RPBE on r2SCAN+rVV10 geometries predicts that an orthorhombic (Pca2_1) Hf0.5Zr0.5O2(111) ferroelectric capacitor with Ru(0001) electrodes at zero bias (6-cation-layer ordered-alloy film, hcp Ru coherently strained to it, single domain, abrupt interfaces, cubic fluorite as the polarization reference, 1/4 O added at the top contact per cation of the outermost layer, polarized downward) (remark: not checked against measurements; includes any change in the interface's reconstruction) has an energy change from the stoichiometric interface (relative to O2 at 0 K, uncorrected) of -1.70 eV per O added. transition-state theory on HSE06-D3(BJ)//r2SCAN+rVV10 gives the reaction SiH4(g) → SiH3* + H* (dissociative adsorption) at the two atoms of one dimer (bare Si and bare Si) on Si(001)-2×1, clean, simulated with four surface dimers per cell (1.18 nm² supercell) (remark: r2SCAN+rVV10 missed its lab check on barriers) a log10 of the rate constant of crossing the barrier in s⁻¹ (from the adsorbed state, 800 °C) of 10.8 and a log10 of the rate constant of crossing the barrier in s⁻¹ (from the adsorbed state, 1000 °C) of 11.0. LAK ΔSCF on r2SCAN geometries predicts that a Zn atom (neighbours O at 1.86, 1.87 and 1.94 Å; nearest metal Zn at 3.07 Å; 2.03 Å from the defect) at an O vacancy (charge +2; the missing O was bonded to 1 In and 3 Zn; nearest metals In at 2.0 Å, Zn at 2.0 Å, Zn at 2.3 Å, Zn at 3.1 Å and Zn at 3.2 Å) in reduced-density amorphous InGaZnO4 (ρ = 4.75 g cm⁻³) (remark: not checked against measurements; a learned potential made the glass; without the cell's charged background, about 0.2 eV higher per unit of positive charge) has a core-level Zn 2p binding-energy shift (relative to its element's mean in the defect-free film) of 0.70 eV. r2SCAN+rVV10//rev-vdW-DF2 predicts that the reaction MoOCl4(g) → Mo(s) + 2 Cl2(g) + 1/2 O2(g) (remark: this method missed its lab check, putting depositions too far uphill) has an electronic reaction energy of 7.02 eV, a reaction free energy with each gas at 1 bar (200 °C) of 6.03 eV, a reaction free energy with each gas at 1 bar (300 °C) of 5.84 eV and a reaction free energy with each gas at 1 bar (400 °C) of 5.65 eV. harmonic transition-state theory on RPBE//rev-vdW-DF2 gives H loss from SiH2N(C(CH3)(NCH3))(CH3)* to give SiHN(C(CH3)(NCH3))(CH3)* + H* on the Ru/Si-terminated (110) facet of RuSi (CsCl prototype) a log10 of the forward rate constant in s⁻¹ (200 °C) of 8.8, a log10 of the forward rate constant in s⁻¹ (300 °C) of 9.6, a log10 of the forward rate constant in s⁻¹ (400 °C) of 10.2 and a log10 of the backward rate constant in s⁻¹ (300 °C, per site at unit coverages) of 10.7. r2SCAN+rVV10 predicts that the reaction O-H* + Ru(EtCp)2 → O-Ru(EtCp)* + EtCpH (Ru(EtCp)2 = bis(ethylcyclopentadienyl)ruthenium) at a full inhibitor layer of pivalic acid (bound by tBuCOOH + OH* → C5H9O2* + H2O; 2.8 per nm²) on amorphous SiO2 with 4.1 OH/nm² (surface cell area 1.45 nm²) (remark: not checked against measurements; one patch of a glass that a learned potential made; the slab has a lower form) has a transition-state energy (relative to the separated reactants) of 2.68 eV, an activation barrier (from the adsorbed state) of 3.34 eV, a reaction energy (from the separated reactants to the adsorbed products) of 1.97 eV and a reaction energy (from the separated reactants to the separated products) of 1.98 eV. ωB97M-V//ωB97X-D3(BJ) predicts that the gas-phase dissociation MnH(CO)5⁺ → MnH(CO)4⁺ + CO (remark: not checked against measurements; far from the other functionals; the double hybrid and the other functionals disagree; a ground state's spin is unsure) has a dissociation energy at 0 K of 1.22 eV. ωB97X-D3(BJ) predicts that gaseous Al(OiPr)2⁻ (singlet, anion of: diisopropoxoaluminium) has a shortest Al-O distance (center to ligand) of 1.786 Å, a longest Al-O distance (center to ligand) of 1.808 Å and a O-Al-O angle of 98 degrees. LAK on r2SCAN geometries gives an In atom (neighbours O at 2.14, 2.16, 2.17, 2.25, 2.25 and 2.29 Å; nearest metal In at 3.08 Å; 2.72 Å from the defect) at interstitial H (charge +1; as a hydroxyl; nearest metals In at 2.6 Å, In at 2.7 Å, In at 2.7 Å, In at 2.8 Å and In at 3.0 Å) in amorphous In-Zn oxide (In:Zn = 5:1) (remark: such values missed their lab check, which had only other elements; a learned potential made the glass) a quadrupole coupling C_Q of ¹¹⁵In of 132 MHz and a field-gradient asymmetry η of 0.76. r2SCAN+rVV10 gives α-PbO2-type TiO2 with 2 N for O and 1 O vacancy in 8 formula units (lowest in energy of the arrangements tried, cell shape and volume relaxed) (remark: this method missed its lab check; the α-PbO2-type cell is partly reconstructed; these methods wrongly put other TiO2 phases below rutile; the α-PbO2-type cell's phonons weren't tested) an energy relative to the rutile phase of -22.7 meV per formula unit. transition-state theory on HSE06-D3(BJ)//r2SCAN+rVV10 predicts that the reaction Hf(OtBu)4 → Hf(OtBu)3* + OtBu* (Hf(OtBu)4 = tetrakis(tert-butoxo)hafnium) on amorphous TiO2 with 4.1 OH/nm² (1.46 nm² supercell, gas pressure 10 Pa) (remark: r2SCAN+rVV10 missed its lab check on sticking probabilities; crowded by its periodic images; one patch of a glass that a learned potential made; the product can fall back, so it assumes a further step that takes 1 s; the product is barely a minimum) has a log10 of the net rate per site in s⁻¹, ignoring competing reactions (150 °C) of -2.7, a log10 of the net rate per site in s⁻¹, ignoring competing reactions (250 °C) of -2.0, a log10 of the net rate per site in s⁻¹, ignoring competing reactions (350 °C) of -1.5 and a log10 of the net rate per site in s⁻¹, ignoring competing reactions (450 °C) of -1.6. r2SCAN+rVV10 predicts that Ru(0001) + 7.9 N/nm² (adsorbed on the bare surface) (0.76 nm² supercell) (remark: this method missed its lab check on level shifts) has a work function of 6.02 eV and a change in work function from the unmodified surface of 0.94 eV. r2SCAN + harmonic transition-state theory gives a regular Hf-O bond near the interface of amorphous HfO2 on amorphous SiO2 (2.1 Å into the amorphous HfO2 from interface 1, total charge 0, reaction: among the atoms of Hf-O + NH3, a step that breaks Hf-O, Hf-O, Hf-O, Hf-O, Hf-O, Hf-O, Hf-O and N-H and forms Hf-O, Hf-N, Hf-O and O-H) (remark: one path at one site in one model; a more direct path may be much lower; an end point may not be fully relaxed; more than one step, with one saddle converged; only H's modes are counted, with one too many at the saddle; no tunnelling; not checked against measurements) a kinetic isotope effect on the forward rate, hydrogen over deuterium (at 125 °C) of 1.2 and a kinetic isotope effect on the forward rate, hydrogen over deuterium (at 400 °C) of 1.1. LDA predicts that planar-constrained hexagonal h-AlN with 4.17% of the cations replaced by Ca and 2.08% by Ta (0 GPa, Al45Ca2TaN48 quasirandom supercell, single configuration) (remark: not checked against measurements) has an energy relative to the wurtzite phase of 158.5 meV per formula unit. B2GP-PLYP-D3(BJ)//ωB97X-D3(BJ) gives the gas-phase electron-impact dissociative ionization MnH2 + e⁻ → H⁺ + MnH + 2e⁻ (remark: not checked against measurements; a ground state's spin is unsure) a thermochemical threshold energy at 0 K of 16.49 eV. RPBE at r2SCAN's lattice gives the H–P complex (H_i–P_N) in wurtzite gallium(III) nitride [P63mc] (charge -1, Cs symmetry, local vibrational mode: the 3rd highest of 3) a harmonic wavenumber of 1183 cm-1. binary-encounter-Bethe (BEB) theory on Hartree-Fock orbitals with an ωB97M-V threshold predicts that gaseous Ir(EtCp)(CO) (name: carbonyl(ethylcyclopentadienyl)iridium) (remark: not checked against measurements; Hartree-Fock's electronic state may differ from DFT's; a ground state's spin is unsure) has a total electron-impact ionization cross section at 50 eV of 22.2 Å², a total electron-impact ionization cross section at 70 eV of 23.7 Å², a total electron-impact ionization cross section at 100 eV of 23.3 Å², a total electron-impact ionization cross section at 200 eV of 18.8 Å², a total electron-impact ionization cross section at 500 eV of 11.2 Å² and a total electron-impact ionization cross section at 1000 eV of 6.82 Å². r2SCAN + T-matrix and Boltzmann transport predicts that Li at a substitutional site (LiGe) in germanium-I (q = -3, Li displaced from the lattice site on relaxation, similar to a vacancy–interstitial complex, without phonon–carrier scattering) (remark: this method missed its lab check on dopants that give free carriers; rough, as its electronic state depends on the k-points; rough, as an atom is too loosely held to be harmonic; sensitive to a small gap between the defect's levels) has a threshold defect concentration (lowering the lattice thermal conductivity at 300 K by 10%) of 3.1e+18 cm⁻³ and a threshold defect concentration (lowering the lattice thermal conductivity at 300 K by 50%) of 4.6e+19 cm⁻³. HSE06 (partly with r2SCAN force constants) + T-matrix and Boltzmann transport predicts that a S substitutional on N (SN) in beta-silicon nitride [P63/m] (N site at Wyckoff 2c (3-fold axis), q = +1, without phonon–carrier scattering, orientational average) (remark: the same calculation in r2SCAN missed its lab check on dopants that give free carriers; the defect's scattering is probably a little low; this method makes the pure crystal's conductivity far too high; a defect's relative effect may be much too large) has a threshold defect concentration (lowering the lattice thermal conductivity at 300 K by 10%) of 9.9e+18 cm⁻³ and a threshold defect concentration (lowering the lattice thermal conductivity at 300 K by 50%) of 1.9e+20 cm⁻³. r2SCAN predicts that an isolated Mo atom dissolved in borosilicate glass (B/Si = 4/15) (charge state q = +3, lowest-energy site per supercell, averaged over supercells) (remark: this method missed its lab check; the glass is a bond-switching model) has a distance from Mo to its nearest atom of 2.13 Å. rev-vdW-DF2//r2SCAN+rVV10 gives the reaction [C6H6N]* + GaMe3 → Me* + [C6H6N]GaMe2 (GaMe3 = trimethylgallium) at a full inhibitor layer of aniline (bound by aniline + OH* → C6H6N* + H2O; 4.5 per nm²) on amorphous Al2O3 with 7.2 OH/nm² (surface cell area 1.11 nm²) (remark: not checked against measurements; from a constrained structure, not a true saddle; one patch of a glass that a learned potential made; the slab has a lower form) a transition-state energy (relative to the separated reactants) of 2.10 eV and an activation barrier (from the adsorbed state) of 2.45 eV. DD-r2SCAN gives a Mn substitutional on Hf (MnHf) in HZO [Pc] (chemically ordered alloy, most stable configuration at every charge state) (remark: not checked against measurements) a relaxation volume (charge 0) of -3.3 Å³. RPBE + Boltzmann transport with electron-phonon scattering predicts that PtTe [R-3m] (remark: the same calculation in r2SCAN missed its lab check; without dispersion, so weakly bound layers or chains may lie too far apart) has a phonon-limited resistivity at 295 K (along a) of 13.8 μΩ cm, a phonon-limited resistivity at 295 K (along c) of 34.9 μΩ cm, a phonon-limited resistivity at 295 K (from the conductivity's mean over directions) of 17.3 μΩ cm and an electron mean free path at 295 K, as ρλ over the phonon-limited resistivity of 7.50 nm. r2SCAN+rVV10//rev-vdW-DF2 predicts that the reaction Al(hfac)(CH3)2* → Al(hfac)(CH3)* + CH3* on Cu(111) (hfac: hexafluoroacetylacetonate) (remark: the same calculation in rev-vdW-DF2 missed its lab check) has an activation barrier from the adsorbed reactant of 0.15 eV and an energy of the transition state relative to the gas-phase reactant of -0.68 eV.